{"compound": "melt-quenched amorphous InGaZnO4 (quench rate 270 K/ps)", "system": "O atom (neighbours Ga at 1.86 Å (which has 5 O), Ga at 1.87 Å (3 O), Zn at 1.95 Å (5 O); 3.23 Å from the defect) at an O vacancy (charge 0; the missing O was bonded to 1 In, 2 Ga and 1 Zn; nearest metals Ga at 1.5 Å, Zn at 1.7 Å, Ga at 2.4 Å, In at 2.5 Å and In at 3.5 Å)", "method": "LAK ΔSCF on r2SCAN geometries", "remark": "not checked against measurements; a learned potential made the glass", "oxygen 1s core-level binding energy minus its mean value in the film without defects [eV]": 0.05}